DFT results

| Formula | Case | Theory | Remark | P_min (q = 0), lowest principal value of the elastic dipole tensor P_ij (P > 0 for expansion) [eV] | Intermediate eigenvalue of the elastic dipole tensor in charge state 0 (positive for lattice expansion) [eV] | Largest eigenvalue of the defect force-dipole tensor at charge 0 (positive when the defect expands the lattice) [eV] |
|---|---|---|---|---|---|---|
| 4H-carborundum | Mg-O pair (Mg_Si–O_i), in its lowest form at each charge | hybrid DFT (HSE06) | not checked against measurements | 14.1 | 18.7 | 36.1 |